GGA-PBEsol run on (101̄1)-oriented ilmenite cadmium metatitanate surface, 17.3 Å film finished: E_surf = 1.08 J m-2
GGA-PBEsol run on (010)-oriented Cr₂Nb₂CN surface in P2₁/m, No. 11, 6.1 Å film finished: E_surf = 3.32 J m-2
PET-MAD-S 1.6 (machine-learned potential) run on (112̄0)-oriented AlIn₄N₂Sb₃ surface in R3m, No. 160, 6.2 Å film finished: E_surf = 0.34 J m-2
GGA-PBEsol run on FeGa in Pm-3m, (110) surface, 6.1 Å film finished: E_surf = 1.58 J m-2
SevenNet-l3i5 (machine-learned potential) run on (010)-oriented MoTaZr surface in Cmmm, No. 65, 13.9 Å film finished: E_surf = 1.33 J m-2
WC run on GaP in R-3m, (0001) surface, 6.4 Å film (remark: doubtful: it includes the strain energy of another functional's geometry) finished: E_surf = 0.94 J m-2 [experiment: GaP (zinc-blende, F-43m): surface energy = 1.9 J/m² ((110) face)]
PET-OMAD-S (machine-learned potential) run on (100)-oriented ordered Ga₀.₈Al₀.₂As surface in Imm2, No. 44, 4.0 Å film finished: E_surf = 0.58 J m-2
rigid-ion Morse (force field) run on (110)-oriented magnesium monoxide surface, 18.0 Å film finished: E_surf = 2.02 J m-2 [experiment: MgO (Fm-3m): surface energy = 1.2 J/m² (single crystal, solid-vapour)]
PET-OMat-S (machine-learned potential) run on (101̄0)-oriented Ti₂ZrN₃ surface in P3̄m1, No. 164, 5.4 Å film finished: E_surf = 2.51 J m-2
PET-OMat-S (machine-learned potential) run on (100)-oriented Al₈Co₃ surface in C2/m, No. 12, 4.0 Å film finished: E_surf = 1.42 J m-2
LDA run on (112̄0)-oriented Co₂NiGe₂ surface in P3m1, No. 156, 7.7 Å film finished: E_surf = 1.86 J m-2
PBE+D3(BJ) run on Ga2AlPAs2 in P3m1, (11-20) surface, 4.0 Å film (remark: doubtful: it includes the strain energy of another functional's geometry) finished: E_surf = 0.76 J m-2
PW91 run on MgCuAl2 in Cmcm, (001) surface, 14.2 Å film (remark: doubtful: it includes the strain energy of another functional's geometry) finished: E_surf = 1.36 J m-2
GGA-PBE run on (112̄0)-oriented ordered PbS₀.₅Te₀.₅ surface in R3̄m, No. 166, 6.7 Å film finished: E_surf = 0.45 J m-2
optB86b-vdW run on (100)-oriented CoFeBaAs₂ surface in I4̄m2, No. 119, 5.9 Å film (remark: doubtful: it includes the strain energy of another functional's geometry) finished: E_surf = 1.43 J m-2
PET-MAD-S 1.6 (machine-learned potential) run on WMoC in P3m1, (11-20) surface, 6.1 Å film finished: E_surf = 3.28 J m-2
r²SCAN run on (112̄0)-oriented In₂CO surface in P3m1, No. 156, 5.6 Å film finished: E_surf = 1.13 J m-2
GGA-PBEsol run on (001)-oriented CoIr surface in C2/m, No. 12, 8.6 Å film finished: E_surf = 3.38 J m-2
PET-MAD-S 1.6 (machine-learned potential) run on (112̄0)-oriented CdSnTe₂ surface in R3̄m, No. 166, 6.5 Å film finished: E_surf = 0.38 J m-2
r²SCAN run on (100)-oriented AuSrSi₃ surface in I4mm, No. 107, 8.8 Å film finished: E_surf = 0.75 J m-2
GGA-PBE run on (112̄0)-oriented ordered Hf₀.₅Zr₀.₅C surface in R3̄m, No. 166, 8.3 Å film finished: E_surf = 3.40 J m-2
GGA-PBEsol run on (010)-oriented sodium hyperoxide surface in Pnnm, No. 58, 5.6 Å film finished: E_surf = 0.36 J m-2
GGA-PBE run on (112̄0)-oriented Al₃PAs₂ surface in P3m1, No. 156, 5.9 Å film (remark: doubtful: it includes the strain energy of another functional's geometry) finished: E_surf = 0.83 J m-2
GGA-PBEsol run on ScInN2 in Pmmn, (010) surface, 6.9 Å film finished: E_surf = 1.05 J m-2